DFT results

Formula & System & Method & Remark & C Bader charge (core-hole state, incl. hole charge) [e] & Gain in QTAIM electron population of the adsorbate due to the core hole (exaggerates the charge transfer) \\
\hline
Mo(110), with half a layer of O in threefold hollows (2×1) & C atom (in C6H16NSi; bonded to 3 H and C; one of 4 alike) of reacted SiH3(NiPr2) (split into C6H16NSi (on O) and H (on Mo)), coverage 0.89 per nm² & r²SCAN on r²SCAN+rVV10 geometries & other products may be lower; the hole is probably overscreened in this small cell & -1.12 & 0.38 \\